KMg3CdP3 [Pmm2, orthorhombic] | PET-OMat-S (machine-learned potential) (remark: without LO-TO splitting) | highest-frequency Γ mode without LO–TO splitting 345 1/cm
LiCa5Zn5Sn [Imm2, orthorhombic] | DFT-HSE06 | calculated E_gap 0.00 eV
Ga5P2AsSb2 [I-4m2, tetragonal] | PET-OMat-S (machine-learned potential) | cell volume per atom 24.9 Å^3/atom
Au6In2Ag [C2/m, monoclinic] | PET-MAD-S 1.6 (machine-learned potential) (remark: without LO-TO splitting) | highest-frequency Γ mode without LO–TO splitting 124 1/cm